Computed values

YZrGe, thin (100)-oriented layer, about 8 Å thick (on the ordered crystal's own axes) / HSE06 / work function 3.4 eV
TaMo$_{2}$CN$_{2}$ (P$\bar{6}$m2), (11$\bar{2}$0) facet, 5.8 Å film / PBEsol / work function 4.4 eV
CrIr (P$\bar{6}$m2), (11$\bar{2}$0) facet, 12.0 Å film / LDA / work function 5.0 eV
Au$_{8}$Ag, thin (110)-oriented layer, about 12 Å thick ({100} on the underlying cubic axes), with Cu for the outermost Au / r2SCAN / work function 4.2 eV
RhCoNiAl$_{3}$ (P4mm), (110) facet, 8.2 Å film / r2SCAN (remark: doubtful) / work function 4.8 eV
Sr$_{4}$Te$_{3}$ (R$\bar{3}$m), (10$\bar{1}$1) facet, 11.9 Å film / vdW-DF-cx / work function 1.7 eV
Hf$_{2}$Ni$_{2}$GaBi (I$\bar{4}$2d), (100) facet, 8.5 Å film / r²SCAN-L / work function 4.0 eV
CaZr$_{4}$Zn$_{5}$ (P4/mmm), (110) facet, 9.5 Å film / HSE06 / work function 3.9 eV
MgPdGa, thin (10$\bar{1}$0)-oriented layer, about 8 Å thick (on the ordered crystal's own axes), with Al for the outermost Ga / PBEsol / work function 4.3 eV
Mn2AuN (R-3m, rhombohedral), (11-20) face, film 7.2 angstroms in thickness / WC / work function 4.2 eV
Ca4Ga2Al (R-3m), (10-11) surface, 8.7 Å film / MS0 / work function 2.8 eV
YbTl$_{3}$, thin (111)-oriented layer, about 8 Å thick, with Pt for the outermost Tl / r2SCAN (remark: doubtful) / work function 3.8 eV
Ni3In (P63/mmc), (0001) surface, 6.2 Å film / PBEsol / work function 4.8 eV
Hf$_{3}$Pt$_{2}$NiAl$_{3}$ (P$\bar{6}$2m), (10$\bar{1}$0) facet, 18.3 Å film / PBEsol / work function 4.1 eV
Sr$_{4}$S$_{3}$ (R$\bar{3}$m), (10$\bar{1}$1) facet, 10.9 Å film / r2SCAN / work function 3.4 eV
TeSe (P2$_{1}$2$_{1}$2$_{1}$), (010) facet, 16.4 Å film / HSE06 (remark: doubtful: this k-mesh is coarse for a metal) / work function 5.1 eV
TiW2CrN2 (P4mm), (110) surface, 8.4 Å film / r2SCAN / work function 3.9 eV
Ag$_{4}$Cu$_{5}$, thin (001)-oriented layer, about 12 Å thick ({531} on the underlying cubic axes) / r2SCAN / work function 4.1 eV
CoGe$_{2}$, thin (100)-oriented layer, about 7 Å thick, with Pt for the outermost Co / HSE06 / work function 4.8 eV
MgY$_{2}$Sc, thin (110)-oriented layer, about 7 Å thick, with Al for the outermost Mg / HSE06 / work function 2.9 eV
TiNbGe$_{2}$Si$_{2}$ (C2), (100) facet, 6.4 Å film / r2SCAN / work function 4.3 eV
CuNi3Sn2Sb (Cm), (010) surface, 6.0 Å film / PBEsol / work function 4.6 eV
Mo$_{2}$Rh$_{2}$Pt$_{5}$ (C2/m), (100) facet, 8.2 Å film / PBEsol / work function 5.1 eV
Pt$_{8}$In (I4/mmm), (001) facet, 5.9 Å film / HSE06 / work function 5.5 eV
WCo$_{2}$Ni (I$\bar{4}$m2), (100) facet, 3.5 Å film / PBEsol+SOC (remark: doubtful) / work function 4.8 eV
orthorhombic WP$_{2}$, (100) facet, 7.9 Å film / HISS / work function 4.9 eV
FeNi$_{2}$ (P$\bar{6}$2m), (10$\bar{1}$0) facet, 11.7 Å film / r2SCAN / work function 4.8 eV
Co3B (Pnma), (100) surface, 5.1 Å film / r2SCAN / work function 4.4 eV
NbRh$_{4}$Al$_{5}$ (P4/mmm), (110) facet, 6.3 Å film / HISS (remark: doubtful: the k-mesh, or the interpolation on it, may be too coarse) / work function 4.6 eV
rock-salt CeN, (110) facet, 7.1 Å film / optPBE-vdW / work function 2.7 eV
TaWS$_{3}$Se, two-dimensional crystal / r²SCAN+SOC / work function 5.7 eV
Mg$_{3}$La (P6$_{3}$/mmc), (0001) facet, 10.5 Å film / sX-LDA / work function 3.4 eV